Calculated properties

Al1 Ga1 In1 P3 (space group P3m1) by GFN1-xTB (tight binding) (remark: without LO-TO splitting) => highest-frequency Γ mode without LO–TO splitting 379 cm⁻¹